Simulation summary

r2SCAN meta-GGA predicts that Cs₂InBr₅ [No. 123] has a ΔHf of -1.70 eV per atom. MACE-MPA-0 (machine-learned potential) predicts that LiSb3O4Cl2 [Amm2] (+3% biaxial strain in the (100) plane) (remark: without LO-TO splitting) has a top zone-centre optical mode of 551 cm⁻¹. GAM predicts that Ga₃BP₄ [No. 8] (remark: doubtful) has an average electron effective mass of 0.35 m_0. HSE06 hybrid DFT gives NaInS₂ [No. 156] a calculated band gap of 2.81 eV. In experiments on NaInS2 (R-3m), the band gap is 2.3 eV. r2SCAN meta-GGA gives YZn₅ [No. 216] a N(E) within ~0.2 eV of EF of 0.369 states/eV per atom. PET-OMAD-S (machine-learned potential) predicts that Al4As3Sb [Pmm2] (+1% biaxial strain in the (001) plane) has a κl,avg (300 K) of 34.35 W/m·K and a mean phonon thermal conductivity κph at 300 K, excluding phonon-isotope scattering of 34.68 W/m·K. DFT (PBEsol) gives Fe₂Co₃Ni [No. 12] a net spin moment of 1.75 μB per atom. r2SCAN+SOC gives MnAl [No. 221] a net spin moment of 1.66 μB per atom. SG4 gives Ti₂Pd₃ [No. 12] a N(E) within ~0.2 eV of EF of 1.029 states/eV per atom. r2SCAN meta-GGA gives CaZnGe [No. 194] (with the lattice vectors of CaZnSi) (remark: doubtful) a ρab (phonon-limited, 300 K) of 76.04 micro-ohm cm, a phonon contribution to the c-axis resistivity at 300 K of 149.3 micro-ohm cm, a λ of 0.169 and a 300 K electron mean free path of 20.93 nm. r2SCAN meta-GGA gives NaLi2AgHfS4 [P-42m] a ΔHf of -1.34 eV per atom. DFT (PBEsol) gives YInGa₂N₄ [No. 156] a θD from the mean sound velocity of 360.3 K. r2SCAN meta-GGA predicts that NaLi₂S₉ [No. 44] (remark: without LO-TO splitting) has a top zone-centre optical mode of 567 cm⁻¹. DFT (PBEsol) gives NbB4 [P63/mmc] (remark: without LO-TO splitting) a top zone-centre optical mode of 921 cm⁻¹. r2SCAN meta-GGA predicts that Ta₂CrIr [No. 123] (under biaxial strain of -2.4% in the (001) plane) has a calculated band gap of 0.00 eV. HSE06 hybrid DFT gives ZnAl₂Se₄ [No. 121] (under biaxial strain of +2% in the (110) plane) (remark: without LO-TO splitting) a top zone-centre optical mode of 406 cm⁻¹. DFT-LDA gives rock-salt PbSe (-2.4% uniaxial strain parallel to [111]) a lowest zone-centre optic mode frequency (negative when imaginary) of 56.73 cm⁻¹. r2SCAN+D3(BJ)-ATM gives Zn₃CdO₂SeS [No. 1] a directionally averaged hole effective mass (harmonic mean) of 0.424 m_0. DFT (PBEsol) predicts that CdSiAsN [No. 24] has a N(E) within ~0.4 eV of EF of 0.087 states/eV per atom. HLE16 predicts that MgAg₂SiS₄ [No. 31] has a calculated band gap of 3.09 eV. r2SCAN meta-GGA gives RbKAu2SeS [Amm2] a calculated band gap of 2.25 eV. PET-OMAD-S (machine-learned potential) predicts that SrCaZnAs2 [Cmc21] (+1.6% biaxial strain in the (100) plane) has a total energy per atom referenced to zero strain of 3.036 meV/atom and an average in-plane normal stress (+ tensile, − compressive) of 1.224 GPa. r2SCAN+rVV10 gives SnAs [C2/m] a mass per unit volume of 5.768 g cm⁻³, a nearest-neighbor distance averaged over all atoms of 2.648 Å, an a-axis lattice constant of 16.49 Å, a b of 4.073 Å, a unit cell dimension c of 10.06 Å and a cell angle beta (conventional cell) of 98.22 °. DFT-LDA gives ordered Mg₀.₇₅Zn₀.₂₅O [No. 25] (under 12 GPa pressure) a calculated lowest direct band-gap energy E_dir of 3.258 eV.